formula; symmetry; system; functional; remark; result
AlH3/Cu(111) adsorption system; -; -; rev-vdW-DF2; "this method missed its lab check; some starts fell apart, so it may be short-lived"; "ΔE_ads (negative for stable adsorption) -1.79 eV; formation energy from bulk Al and gaseous H2 -0.40 eV"
Li-Ta co-doped wurtzite AlN with 16.7% Li and 16.7% Ta on the cation sites; -; stress-free, one quasi-random Al32Li8Ta8N48 cell; DFT-HSE06; not checked against measurements; "lattice parameter a 3.224 Å; c-axis length 4.833 Å"
an extra Ca atom in amorphous AlN; -; charge +2, Fermi level at mid-gap, mean over cells' lowest sites; HSE06 on r²SCAN geometries; "not checked against measurements; a learned potential made the glass"; E_sol (ref. free Ca atom) -2.28 eV
tungsten silicide (WSi2); I4/mmm; free-standing (101) slab, 1.19 nm thick,, 12 atomic layers, both faces Si-terminated and cut 0.99 Å above the next W layer, 300 K, current along [1-1-1]; DFT-r2SCAN; not checked against measurements; "ballistic conductance per unit width G/W 6.71 G₀/nm; ballistic conductance per unit cross-sectional area 0.437 ×10¹⁵ S/m²; ballistic conductance per area normalized to the bulk value 2.87; σ/σ_bulk (same constant τ) 1.34"
low-density amorphous InGaZnO4 (5.24 g/cm³); -; "O atom (bonded to 1 In, 1 Ga and 1 Zn; 3.38 Å from the defect) at an O vacancy (charge 0; the missing O was bonded to 2 In and 2 Zn; nearest metals In at 1.5 Å, Zn at 2.3 Å, In at 2.3 Å, Zn at 3.3 Å and Ga at 3.4 Å)"; HSE06 on r²SCAN geometries; "such values missed their lab check; a learned potential made the glass"; electric quadrupole coupling constant C_Q of the O-17 nucleus 6.28 MHz
gas-phase silylation Ir(acac)(CO)2 + SiH2Cl2 → Ir(SiHCl2)(CO)2 + Hacac; -; Hacac: acetylacetone (enol), acac: acetylacetonate; ωB97M-V//ωB97X-D3(BJ); -; "quantum tunnelling correction factor at 100 °C from the Eckart model for the highest transition state 1; quantum tunnelling correction factor at 200 °C from the Eckart model for the highest transition state 1; quantum tunnelling correction factor at 300 °C from the Eckart model for the highest transition state 1; quantum tunnelling correction factor at 400 °C from the Eckart model for the highest transition state 1"
reaction Si(OH)F2-SiH3 + F⁻ (Si-Si cleavage, aqueous, Si cluster model); -; 3 further explicit waters, etchant at 1 mol/L, associative path; r²SCAN-D4/SMD//B3LYP-D4; this method missed its lab check; "reactant-complex free energy at 25 °C, referenced to the free reactants 5.9 kJ/mol; ΔG of the first intermediate (adduct) vs. separated reactants at 25 °C -12.0 kJ/mol; G(TS2) − G(separated reactants) for the Si–Si bond-breaking step at 25 °C 55.6 kJ/mol; free energy of intermediate 2, with the bond cleaved and a new group on the centre, relative to the isolated reactants at 25 °C 33.8 kJ/mol; ΔG(separated reactants → TS3) at 25 °C with 2 H transfers in TS3 33.7 kJ/mol; relative free energy of the product complex (PC) at 25 °C, with the sum of the isolated reactants set to zero -120.6 kJ/mol"
inward diffusion of C at the Ru/Si-terminated CsCl-type RuSi(110) surface; -; 1.4 C atoms/nm², from its most stable site on the surface to that up to 2.15 Å deep; BEEF-vdW + harmonic transition-state theory on rescaled rev-vdW-DF2 geometries and vibrations; not checked against measurements; "decimal logarithm of the rate constant k in reciprocal seconds at 200 °C 1.1; decimal logarithm of the rate constant k in reciprocal seconds at 300 °C 3.2; decimal logarithm of the rate constant k in reciprocal seconds at 400 °C 4.7"